- melt-quenched amorphous InGaZnO4 (quench rate 3 K/ps), In atom (neighbours O at 2.14, 2.14, 2.17, 2.20 and 2.23 Å; nearest metal Zn at 3.13 Å; 2.63 Å from the defect) at interstitial H (charge +1; as a hydroxyl; nearest metals Ga at 2.3 Å, Ga at 2.4 Å, In at 2.6 Å, Ga at 3.0 Å and Ga at 3.0 Å): HSE06 on r2SCAN geometries (remark: such values missed their lab check, which had only other elements; a learned potential made the glass) quadrupole coupling C_Q of ¹¹⁵In 214 MHz, field-gradient asymmetry η 0.42